First-principles data

Crystal	Symmetry	Method	Result
Pd3Te8	R-3	r²SCAN	mean atomic volume 25.6 Å³/atom
Ca₄ZrN₄	P-1, No. 2	r²SCAN+rVV10	ρ 3.37 g/cm³; energy above the convex hull of competing phases 2 meV/atom; E_coh per atom 5.15 eV/atom